Calculated properties

Crystal & Symmetry & Functional & Remark & Result \\
\hline
Hg7Cd8AuTe8Se8 & P1 & r2SCAN+rVV10 & - & G-modulus 11 GPa; elastic modulus (E) 31 GPa \\
NiAs-type aluminum monophosphide & - & r²SCAN & - & total magnetic moment per atom 0.00 μ_B/atom \\
Co$_{3}$Mn & #221 & r²SCAN & - & density 8.21 g cm⁻³; energy above the lowest-energy combination of other phases 141 meV atom⁻¹; cohesive energy (E$_{coh}$) 4.32 eV atom⁻¹; DOS at E$_{F}$ 0.82 per eV per atom \\
zircon-type scandium orthoarsenate & - & HSE & without LO-TO splitting & highest optical phonon frequency at Γ 930 cm-1 \\